Computed values

compound, symmetry, case, theory, electron band mass [m_e], measured
Xe, "Fm3̄m, cubic", external pressure of 4 GPa, mTASK, 0.46, -
C₈H₆CrSe₄, "P1̄, triclinic", -, hybrid DFT (HSE06), 1.40, -
Br1 H4 P1, "P4/nmm, tetragonal", -, EV93, 0.54, -
wurtzite GaAs, P63mc, +3% biaxial strain in the (11-20) plane, DFT (r2SCAN), 0.03, "unstrained GaAs (zinc blende, F-43m): electron mass = 0.067 m_e (0 K)"